DFT results

| Compound | Space group | Case | Method | Remark | Result | observed |
|---|---|---|---|---|---|---|
| Ni$_2$Ga$_2$Al | P$\bar{3}$m1, no. 164 | +0.5% biaxial strain parallel to (0001) | PBEsol | - | cell volume per atom 14 Å^3/atom | - |
| ScAl$_2$N$_3$ | P$\bar{6}$m2, no. 187 | uniaxial strain ε = -1.5% along [1$\bar{1}$00] | HSE06 | - | calculated direct gap E$_g$,dir 3.749 eV; strain energy E$_s$ 1.371 meV per atom; uniaxial tensile stress (negative in compression) -2.498 GPa | - |
| Sc$_2$TiSe$_4$ | Cmmm, no. 65 | - | PBEsol+SOC | - | electronic DOS in a window of about ±0.2 eV centered on the Fermi energy 0.613 states/eV per atom; largest atomic spin magnetic moment 0.558 Bohr magnetons; maximum on-site orbital magnetic moment (absolute value) 0.013 Bohr magnetons | - |
| Al$_3$W$_2$Mo | P2/m, no. 10 | - | PET-OMat-S (machine-learned potential) | without LO-TO splitting | highest optical phonon frequency at Γ 366 cm^-1 | - |
| Li$_2$Be$_2$PAs | P$\bar{6}$m2, no. 187 | - | PBEsol | - | elastic Debye temperature θ$_D$ 537.5 K | - |
| Ca$_2$TiPbO$_6$ | Fm$\bar{3}$m, no. 225 | - | PBEsol | - | enthalpy of formation -2.3 eV/atom | - |
| KLiAgVTe$_4$ | I$\bar{4}$, no. 82 | - | PET-MAD-S 1.6+D3(BJ) (machine-learned potential) | - | elastic constant C$_{44}$ 8.60 GPa; polycrystalline Poisson's ratio ν (Hill average) 0.337; longitudinal wave speed c$_L$ in a polycrystal 2.747 km/s; polycrystalline shear wave velocity 1.361 km/s; elastic Debye temperature θ$_D$ 144.2 K | - |
| AuSiAs | R3m, no. 160 | - | PET-OMAD-S (machine-learned potential) | - | cell volume per atom 22 Å^3/atom | - |
| ZnSiSb2 | I-42d | - | PET-MAD-S 1.6 (machine-learned potential) | - | elastic constant C$_{44}$ 39.80 GPa; highest Gamma-point phonon wavenumber of the calculated cell 340.1 cm^-1; polycrystalline Poisson's ratio ν (Hill average) 0.267; longitudinal wave speed c$_L$ in a polycrystal 4.350 km/s; polycrystalline shear wave velocity 2.454 km/s; elastic Debye temperature θ$_D$ 269.4 K | - |
| KAlSiO$_4$ | I$\bar{4}$, no. 82 | +2.4% biaxial strain parallel to (110) | PBEsol | - | lowest zone-centre optic mode frequency (negative when imaginary) 70.33 cm^-1; mean high-frequency relative permittivity 2.359; direction-averaged n(0) 1.536 | unstrained KAlSiO4 (kalsilite, P63): refractive index 1.542 (at 589 nm) |
| Cs$_2$PdH$_4$ | P4$_2$/mnm, no. 136 | uniaxial strain ε = +2.4% along [001] | PET-OMAD-S (machine-learned potential) | - | cell volume per atom 24 Å^3/atom | - |
| Ba$_2$SrO$_3$ | Cmcm, no. 63 | - | HSE06 | - | calculated VBM–CBM gap 4.0 eV | - |